{"formula": "RbPbCrCl6", "sg": "P312, No. 149", "xc": "r2SCAN+U+rVV10", "electron density of states mass [m_e]": 11, "effective density of conduction states at 300 K [per cm³]": 8.8e+20, "distance to the next conduction band of its spin [eV]": 0.01, "hole mass [m_e]": 36, "hole density of states mass [m_e]": 18, "effective density of valence states at 300 K [per cm³]": 2e+21}